Simulation summary

Calculations on orthorhombic ordered Cs2N3Br0.5Cl0.5 [#65] with PBEsol yield a volume of 26 Å³ per atom.
With r2SCAN, we obtain for a Se atom occupying a Ta lattice site in rhombohedral double perovskite Ba2BiTaO6 (1 in 4) (remark: doubtful) a net spin moment of the cell of 0.111 μB and a largest spin moment on one atom of 0.032 μB.
Calculations on orthorhombic Ta2W3Al6 [#38] with revTPSS (remark: doubtful: it includes the strain energy of another functional's geometry) yield an energy of mixing from Ta5Al6 and W5Al6 in the Cmmm structure of -1.120 meV/atom.
With PBEsol, we obtain for trigonal Ag3Cu2Al3 [#156] (remark: without LO-TO splitting) a highest zone-center phonon of 326 cm⁻¹.
With HSEsol, we obtain for the (100) surface of Mg2CdSe2Te [Cmc21] (6.5 Å film) an ionization energy of 6.4 eV.
With PBEsol, we obtain for the (101) surface of Fe5Co3Pd2 [P4/mmm] (5.4 Å film) a surface energy of 2.5 J/m².
With HSE06, we obtain for tetragonal La3Si2C2(100) [#139] (5.7 Å film) a density of states within about 0.2 eV of the Fermi level of 0.611 states/eV per atom.
Calculations on a N atom occupying an O lattice site in hexagonal Zr5Pb3O [#193] (1 in 4) with PBEsol yield a lattice constant a of 8.486 Å, a lattice constant c of 5.780 Å, a mean distance from the doped site to its 6 nearest neighbours of 2.327 Å and a change in volume per atom of 0.175 %.